First-principles data

Task: estimate the TASK result for Ba2ZrS2Se2 (I4/mmm).
Answer: calculated band gap Eg 1.16 eV

Q: What does HSE06 give for Cs2Cd2SPo2 (C2/m)?
A: The minimum distance from Cs to its nearest neighbors is 3.442 angstrom and the maximum first-shell bond length around cesium is 3.442 angstrom.